DFT results

Calculations on the reaction RhOBr(g) + e⁻ → RhBr⁺(g) + O(g) + 2e⁻ with ωB97M-V//ωB97X-D3(BJ) (remark: not checked against measurements; unsure, as CCSD(T) disagrees) yield a 0 K thermochemical limit for the reaction of 12.26 eV.

Calculations on the gas-phase dissociative electron attachment e⁻ + SnCl2(NMe2)2 → SnCl(NMe2)2⁻ + Cl with PBE0-D3(BJ)//ωB97X-D3(BJ) (remark: not checked against measurements) yield a 0 K thermochemical limit for the reaction of 0.99 eV.

Calculations on vacancy-assisted Mo migration in Os (P63/mmc) (occupying the Os lattice site, associated with a missing Os atom) with PBEsol on r²SCAN geometries (remark: not checked against measurements) yield an in-plane migration barrier, (001) plane of 3.25 eV, an upper-bound activation energy for migration in three dimensions of 3.41 eV and a vacancy–solute binding energy, positive for attraction of 0.00 eV.

Calculations on one impact of a neutral 48 eV Ar atom on graphite(0001) (incident along the normal, on a line that passes 0.70 Å from C at the top and 0.72 Å from C at the top, slab at 0 K, depths below the host's highest atom, negative above it) with r²SCAN molecular dynamics (remark: one trajectory, not a mean) yield an E_kin of the projectile at 34.9 fs of 2.41 eV, an E_kin of the projectile at 70.6 fs of 0.33 eV, an E_kin of the projectile at 102.9 fs of 8.11 eV, an E_kin of the projectile at 113.1 fs of 8.86 eV, an E_kin of the projectile at 122.9 fs of 8.95 eV and an E_kin of the projectile at 141.9 fs of 8.92 eV.

With RPBE, we obtain for D022 TaAl3 (Al3Ti-type structure) a unit cell dimension a of 3.8829 Å and a lattice constant c of 8.6138 Å. As measured, it has a = 3.84 Å (tI8).

Calculations on an O atom (neighbours Ga at 1.89 Å (which has 4 O), In at 2.16 Å (5 O), In at 2.31 Å (6 O), In at 2.35 Å (6 O); 2.71 Å from the defect) at an O vacancy (charge +1; the missing O was bonded to 1 In and 2 Ga; nearest metals Ga at 2.0 Å, In at 2.1 Å, Ga at 2.6 Å, Ga at 2.9 Å and In at 3.6 Å) in amorphous In-Ga oxide (In:Ga = 2:1) with LAK on r²SCAN geometries (remark: a learned potential made the glass; the structure isn't a minimum in HSE06; it may ionize in a larger cell; this form is never the stable one in HSE06) yield a Ns↑ − Ns↓ in the atom's PAW sphere of 0.005 electrons and a p component of the local spin magnetization in the PAW sphere of 0.032 electrons.

Calculations on wurtzite AlN with Hf on 12.5% of the cation sites and compensating vacancies on 4.17% of the cation sites (stress-free, one quasi-random Al40Hf6N48 cell) with DFT (PBEsol) (remark: not checked against measurements) yield an a-axis length of 3.189 Å and a c of 4.953 Å.

Calculations on Sn migration by the vacancy mechanism in NiSi (Pnma) (on Si's site, paired with a vacancy of Si, axes b < a < c) with r2SCAN meta-GGA (remark: not checked against measurements) yield a vacancy–solute binding energy, positive for attraction of 0.36 eV.

Calculations on the reaction SiClI3* → SiClI2* + I* on Si-terminated NbSi2(10-12) with RPBE//rev-vdW-DF2 (remark: the surface itself rearranges; the reactant is unbound in this method, so this means little) yield an activation energy (Ea) relative to the adsorbed reactant state of 0.17 eV.

Calculations on the reaction AlCl2* + CuCl* → AlCl3* + Cu* on Al-terminated θ-CuAl2(001) with harmonic transition-state theory on RPBE//rev-vdW-DF2 (remark: the surface itself rearranges; a lower minimum than the products' lies just after the saddle) yield a log10 of the reverse reaction rate per site in s⁻¹ at unit coverages and 300 °C of 9.5.

Calculations on an N atom (bonded to 1 H at 1.01 Å and 2 Si at 1.69 to 1.70 Å; 4.4 Å into the amorphous Si3N4 from the interface) in a stack of Si3N4 on Si(001) with HSE06 hybrid DFT (remark: one small model of the interface) yield a ground-state intrinsic atomic orbital charge q_IAO of N of -1.05 e.

Calculations on the gas-phase reaction Ir(CH2CHCHCH2)Cp → IrCp + CH2CHCHCH2 with ωB97M-V//PBE0-D3(BJ) (remark: not checked against measurements) yield a ΔHr(T = 298 K) of 450.8 kJ/mol.

With r²SCAN+rVV10, we obtain for the reaction Si-H* + GeCl4 → Si-Cl* + GeHCl3 on H-passivated Si(100)-2×1 with each dimer atom bonded to one H (lateral cell area: 1.18 nm²) a length of the new Si-Cl bond in the product of 2.08 Å.

With PBEsol ΔSCF on r²SCAN+rVV10 geometries, we obtain for a Hf atom (in Cl3Hf; bonded to 3 Cl, and to 3 O of the surface) of the adsorbed product of the step HfCl4 → HfCl3* + Cl* on bare α-Al2O3 (0001) substrate (adsorbate coverage of 0.73 per nm²) (remark: its lab check passed, but had no case like this; its calibration, in a metal, may not carry over; the product may have lower forms; less sure for a transition metal in a compound) a Hf 4f7/2 BE (vs. E_vac of the adsorbate-free surface, one-point calibration to experiment) of 22.01 eV.

Calculations on ZrO2:(Al,F) in the polar Pca2₁ phase, 12.5% cation-site Al and 6.25% anion-site F (no applied stress, one SQS realization with cell contents Zr28Al4O60F4) with r2SCAN meta-GGA (remark: not checked against measurements; the polar phase is strongly distorted; a more distorted form of the stress-free polar phase is lower) yield an average high-frequency dielectric constant ε∞ of 4.65.

Calculations on the initial uptake of RuO4 after the inhibitor bis(dimethylamino)dimethylsilane (100 Pa; a full layer wherever it stays) on bare Cu(111) versus methylated amorphous SiO2 (a model of SiOCH), with 2.8 Si-CH3 and 1.4 OH per nm² (precursor at 10 Pa) with transition-state theory on optB88-vdW//r²SCAN+rVV10 (no better than guessing on published processes) (remark: r2SCAN+rVV10 missed its lab check on sticking probabilities; first steps on ideal surfaces, not a film's selectivity; one patch of a glass that a learned potential made; the limits are for a further step that takes 1 s or no time; the slab may have a lower form; this approach missed its lab check on selectivity; uptake on Cu(111) may be too high; uptake on SiOCH may be too low) yield a lower bound on log10 of the ratio of uptake rates, Cu(111) to SiOCH, at 150 °C of 0.1, a lower bound on log10 of the ratio of uptake rates, Cu(111) to SiOCH, at 250 °C of 0.3, a lower bound on log10 of the ratio of uptake rates, Cu(111) to SiOCH, at 350 °C of 0.6, an upper limit of the common logarithm of the uptake rate on Cu(111) divided by that on SiOCH, 150 °C of 2.8, an upper limit of the common logarithm of the uptake rate on Cu(111) divided by that on SiOCH, 250 °C of 5.5 and an upper limit of the common logarithm of the uptake rate on Cu(111) divided by that on SiOCH, 350 °C of 7.3.